At the r²SCAN level, the Si3≡Si• center near the Si(001)/nitrided SiO<sub>2</sub> interface (1.4 Å into the Si from interface 1) (remark: one site in one model; shallow levels aren't counted) shows a stable charge state at the Si VBM of 0.00 e and an equilibrium defect charge for the Fermi level at E<sub>C</sub> of Si of -1 e.